First-principles data

compound; system; theory; largest Cl-W-Cl angle [degrees]
gaseous WCl5(C2H4); name: pentachloro(ethylene)tungsten; ωB97X-D3(BJ); 179
gaseous WCl5(AsH3)⁺; singlet, cation of: (arsine)pentachlorotungsten; ωB97X-D3(BJ); 163
gaseous WCl4Br⁺; singlet, cation of: bromotetrachlorotungsten; ωB97X-D3(BJ); 175